Simulation summary

When an O vacancy holding one H in amorphous InGaZnO4 of low density (5.53 g/cm³) (charge +1, with H bonded to Ga at 1.55 Å, and 2.68 Å from the nearest O) is calculated with DFT (r2SCAN) (remark: a learned potential made the glass; this method's wavenumbers just missed their lab check), the ω_max of H (harmonic) is 1910 cm-1 and the net charge on H by Bader partitioning is -0.42 e.

We ran RPBE on rescaled r2SCAN geometries on the C-H pair (interstitial C and interstitial H) in CuAl2 (space group I4/mcm) (θ phase structure, 96-site supercell) (remark: not checked against measurements; only an order of magnitude, with no vibrational entropy) and found that its base-10 logarithm of the mass-action constant for pair formation at 100 °C (dilute solution, concentrations per host atom) is 2.2 and its base-10 logarithm of the mass-action constant for pair formation at 400 °C (dilute solution, concentrations per host atom) is 1.8.

We ran hybrid DFT (HSE06) on tetragonal yttrium disilicide (r2SCAN structure) and found that its ρ₀λ product along a (constant mean free path approximation) is 14.1 ×10⁻¹⁶ Ω m², its ρ₀λ product along c (constant mean free path approximation) is 10.4 ×10⁻¹⁶ Ω m² and its resistivity times electron mean free path (same λ for all states, from the directional mean of the conductivity) is 12.6 ×10⁻¹⁶ Ω m².

We ran r2SCAN+rVV10 on a 2-atom Co cluster on 4H-SiC(0001), with one H on each top Si atom (lowest form found, including any reaction with the surface) (remark: this method missed its lab check; it reacts with the surface, and a lower structure may well be missing) and found that its binding energy per atom relative to isolated adatoms (positive = bound) is 0.37 eV and its per-atom atomization energy of the supported cluster, to free atoms and the bare surface is 2.74 eV.

We ran B2GP-PLYP-D3(BJ)//ωB97X-D3(BJ) on the gas-phase dissociative electron attachment e⁻ + InH2(OiPr) → InH(OiPr)⁻ + H (remark: not checked against measurements) and found that its 0 K thermochemical limit for the reaction is 0.99 eV.

We ran DFT (r2SCAN) on hexagonal InNbS2 (space group P-6m2) (r2SCAN structure) and found that its average carrier speed at the Fermi level is 5.22 ×10⁵ m/s.

When the reaction Si-OH + NH3 → Si-NH2 + H2O of one molecule with one Si-OH bond in amorphous Si36O75H6 cell representing SiO2 with one OH per six silicon atoms (at one 1.61 Å bond picked for a low transition state, with the attacked Si bonded to 4 O, and the leaving O to 1 H and 1 Si at an angle of 131° to the bond) is calculated with transition-state theory on r2SCAN+rVV10 (remark: not checked against measurements; the glass is a bond-switching model; other bonds change too; the highest of 2 saddles; no tunnelling or back reaction), the log10(A/s⁻¹) at 25 °C (ZPE term included in A) is 12.0, the log10 of the reaction rate constant k in s⁻¹ at 400 °C, starting from the molecular precursor state beside the bond is 2.5, the base-10 logarithm of the per-bond reaction rate in s⁻¹ under equilibrium with the gas phase (p = 1 bar, T = 400 °C) is -2.0, the log10(A/s⁻¹) at 400 °C (ZPE term included in A) is 11.3, the log10 of the reaction rate constant k in s⁻¹ at 900 °C, starting from the molecular precursor state beside the bond is 6.0 and the base-10 logarithm of the per-bond reaction rate in s⁻¹ under equilibrium with the gas phase (p = 1 bar, T = 900 °C) is 0.8.

When gaseous Bi(OH) (name: hydroxobismuth) is calculated with PBE0-D3(BJ)//ωB97X-D3(BJ) (remark: not checked against measurements), the VIE is 7.90 eV, the AIE is 7.85 eV, the vertical first electron affinity is 1.00 eV, the adiabatic electron affinity E_ea is 1.13 eV and the vertical detachment energy (VDE) of the anion is 1.16 eV.

We ran DFT (r2SCAN) on the arsenic–phosphorus complex (As(N)–P(N)) in wurtzite gallium nitride (space group P6_3mc) (charge 0) and found that its average partial charge from Bader analysis of 5 nitrogen atoms 4.3 Å away from the defect center is -1.61 e and its net atomic charge from Bader analysis for one N atom 4.9 Å from the center of the defect is -1.61 e.

We ran r2SCAN+rVV10 on Pt(MeCp)Me3 adsorbed on hydroxylated monoclinic HfO2(-111), with 2.3 terminal OH and 2.3 bridging OH per nm² (coverage 0.76 per nm², intact) and found that its net Bader charge of the adsorbate is 0.04 e and its adsorption-induced vacuum level shift is -0.58 eV.

When CH4 adsorbed on hydroxylated wurtzite ZnO(10-10), with 3.0 terminal OH, 3.0 bridging OH and 3.0 H2O per nm² (coverage 0.75 per nm², intact) is calculated with r2SCAN+rVV10, the slab deformation energy is 0.00 eV, the adsorbate preparation energy is 0.00 eV, the interaction energy between the deformed adsorbate and the deformed surface is -0.22 eV, the adsorption energy contribution from nonlocal vdW correlation is -0.12 eV, the ΔZPE_ads is 0.03 eV and the highest normal-mode wavenumber of the adsorbate in the harmonic approximation is 3137 cm-1.

We ran RPBE on diffusion of tungsten-site ruthenium via tungsten vacancies in cubic W (tungsten) (space group Im-3m) (path: the lowest for long-range travel) (remark: the same calculation in PBEsol missed its lab check) and found that its lowest principal value of the elastic dipole difference, saddle point minus orientation-averaged ground state (positive = expansive) is -4.1 eV, its intermediate principal component of the activation elastic dipole, saddle point minus orientation-averaged ground state (positive if it expands the crystal) is 3.4 eV and its max. principal value of the migration dipole tensor, transition state minus orientational average of the ground state (> 0 for expansion) is 3.5 eV.

When the reaction Ru(acac)3* + O* → Ru(CH3C(O)CHC(CH2)O)(acac)2* + OH* on Ru(0001) precovered with 5.0 O per nm² (1.59 nm² cell, acac: acetylacetonate) is calculated with rev-vdW-DF2 (remark: this method missed its lab check on clean surfaces' barriers; the clean surface's cell may differ in width), the transition-state destabilization relative to the clean surface, both energies referenced to the gas (positive = less stable) is 1.02 eV.

When HfNBr adsorbed on the Hf/N termination of HfN(100) is calculated with rev-vdW-DF2, the net Bader charge of the adsorbate is -0.87 e, the ΔΦ (after minus before adsorption) at one adsorbate per 1.03 nm² is 1.02 eV and the upper end of the adsorbate's harmonic vibrational spectrum is 724 cm-1.

We ran PBE0-D3(BJ) on the gas-phase reaction Lu(OiPr)3 → LuH(OiPr)2 + Me2CO (remark: not checked against measurements) and found that its ΔrH(298 K) is 217.2 kJ mol⁻¹ and its entropy of reaction at 298 K and 1 bar is 173 J/(mol K).

When aqueous-phase CHN4⁻ (singlet; ligand, in any protonation state: tetrazolate) is calculated with ωB97M-V/SMD//B3LYP-D4 with 12 explicit outer waters, the avg. total IAO charge on outer H₂O is -0.38 e.